Calculated properties

Formula  Case  Theory  Remark  ⁷¹Ga QCC (C_Q) [MHz]  EFG asymmetry parameter η
amorphous InGaZnO4  Ga atom (bonded to 5 O; to 4 O without the defect; 3.21 Å from the defect) at an O vacancy holding one H (charge -1; as H on metal; the missing O was bonded to 1 In, 1 Ga and 1 Zn; nearest metals In at 1.5 Å, Ga at 1.6 Å, Ga at 2.6 Å, Ga at 3.5 Å and Ga at 3.6 Å)  r2SCAN meta-GGA  such values missed their lab check; a learned potential made the glass; the structure isn't a minimum in HSE06; metals trap two of the electrons, and in HSE06 such forms are almost never as stable as charge +1  12.7  0.42